Formula, System, Method, Remark, Result
gas-phase dissociation Zr(OiPr)4⁺ → Zr(OiPr)3 + OiPr⁺ (rearranged), -, ωB97M-V//ωB97X-D3(BJ), not checked against measurements, energy change on dissociation at 0 K 1.90 eV
"SF4 adsorbed on hydroxylated monoclinic ZrO2(-111), with 4.5 bridging OH per nm²", "coverage 0.75 per nm², reacted: split into SF3 (on O and Zr) and F (on Zr), 1 S-F bond opened", rev-vdW-DF2//r2SCAN+rVV10, not checked against measurements; other products may be lower, reactive adsorption energy from the gas (negative if exothermic) -1.24 eV
the gas-phase dissociative electron attachment e⁻ + InFI2 → InFI + I⁻, -, r2SCAN-D4//ωB97X-D3(BJ), not checked against measurements, thermodynamic energy threshold E_thr at 0 K -0.50 eV
clean tungsten (110) surface, "reaction Hf(NMe2)4 → Hf(NMe2)3* + NMe2* (Hf(NMe2)4 = tetrakis(dimethylamido)hafnium) at a full inhibitor layer of 1,3-diisopropylimidazol-2-ylidene (bound by IiPr → C9H15N2* + ½ H2; 1.3 per nm²), 1.48 nm² surface unit cell, gas-phase pressure of 10 Pa", transition-state theory on r2SCAN+rVV10, "not checked against measurements; from a constrained structure, not a true saddle; the top may be a constrained point on the way into the layer; with estimated vibrations", "log10 of the attempt frequency for reaction from the adsorbed state in s⁻¹ at 250 °C 8.2; log k (base 10, k in s⁻¹) for the surface reaction from the adsorbed state at 250 °C 3.7"
"aqueous SiF3-OPO(OH)2 + HF2⁻ reaction (Si–O cleavage, cluster model of phosphosilicate glass)", "associative pathway, 3 additional explicit waters, etchant concentration 1 mol/L", ωB97M-V/SMD//B3LYP-D4, this method missed its lab check, "Gibbs free energy of the third intermediate (adduct) relative to the separated reactants at 25 °C -84.8 kJ mol⁻¹; Gibbs free energy of TS4 (Si–O cleavage and H transfer) relative to the separated reactants at 25 °C -55.6 kJ mol⁻¹; free energy of the adduct INT4 relative to the isolated reactants at 25 °C -76.0 kJ mol⁻¹; Gibbs energy of the fifth transition state relative to the separated reactants (Si-F forms and H transfer, 25 °C) -54.1 kJ/mol; ΔG for forming the fifth intermediate, an adduct, from the separate reactants at 25 °C -108.0 kJ mol⁻¹; G(TS6, Si-O breaking) − G(separated reactants) at 25 °C -79.8 kJ mol⁻¹"
bare Cu(111), "reaction Ru(dmbd)(CO)3 → Ru(dmbd)(CO)2* + CO* (Ru(dmbd)(CO)3 = tricarbonyl(2,3-dimethylbutadiene)ruthenium) at a full inhibitor layer of acetylacetone (enol) (bound by Hacac → C5H7O2* + ½ H2; 2.7 per nm²), 1.48 nm² cell, gas at 10 Pa", transition-state theory on r2SCAN+rVV10, "not checked against measurements; the inhibitors move aside, over an unknown barrier; the product can fall back, so it assumes a further step that takes 1 s; with estimated vibrations", "log10(r_net / s⁻¹) per site at 150 °C, competing reactions neglected -18.9; log10(r_net / s⁻¹) per site at 250 °C, competing reactions neglected -18.5; log10(r_net / s⁻¹) per site at 350 °C, competing reactions neglected -18.1"
unimolecular decomposition of CI4(g) to CI3(g) and I(g), -, PBE0-D3(BJ)//ωB97X-D3(BJ), not checked against measurements, energy required to break the bond at T = 0 K 1.50 eV
free-standing (100) film of 6 cation layers cut from body-centred tetragonal (P42/mnm) GaN, "5.5 × 5.5 × 3.2 Å cell setting, 2×1 lateral supercell, uptake of 2 H2O per 35 Å² of each surface", r2SCAN+rVV10, not checked against measurements; sensitive to the arrangement of H, "absolute electrostatic potential energy difference between the vacuum regions on either side of the slab 0.01 eV; ionization energy shift with respect to the bare film (referenced to the bulk band edge, average of both faces) -1.31 eV"
zinc-blende SiGe, "germanium self-interstitial, ordered-alloy cell, spin magnetization 1 μB with defect charge +1 and 0 μB with defect charge 0, defect charge +1 taken in a metastable atomic arrangement", DFT-r2SCAN, one charge is never the lowest (negative U); the same atoms are lower as another defect; one charge would lose its carrier to a band; from an extrapolated curve; such values missed their lab check, "E_rel (q = +1, from the q = 0 geometry) 0.28 eV"
adsorbate-free Ir(111), "C atom (bonded to 3 H and N; one of 10 alike) of intact adsorbed Ta(NMe2)5, surface coverage 0.98 nm⁻²", r2SCAN ΔSCF on r2SCAN+rVV10 geometries, "its lab check passed, but had no case like this; partly dissociated, with a bond stretched by over 18%; the hole is probably overscreened in this small cell; a charge-transfer final state, so the main line may lie higher", binding energy Eb of the carbon 1s level with respect to the Fermi energy after calibration to one experimental line 285.62 eV
gaseous SiMe3Cl, name: chlorotrimethylsilane, binary-encounter-Bethe (BEB) theory on Hartree-Fock orbitals with an ωB97M-V threshold, not checked against measurements, "σ_ion (total, electron impact, 100 eV) 14.4 Å²; σ_ion (total, electron impact, 200 eV) 11.2 Å²; σ_ion (total, electron impact, 500 eV) 6.43 Å²; σ_ion (total, electron impact, 1000 eV) 3.86 Å²"
MoO2Cl* → MoO2* + Cl* on Mo(111), -, harmonic transition-state theory on optB88-vdW//rev-vdW-DF2, the same calculation in rev-vdW-DF2 missed its lab check on barriers, log10(kf/s⁻¹) at 200 °C 10.7; log10(kf/s⁻¹) at 300 °C 11.1; log10(kf/s⁻¹) at 400 °C 11.4; base-10 logarithm of the per-site reverse rate constant in s⁻¹ at 300 °C and unit coverages 9.7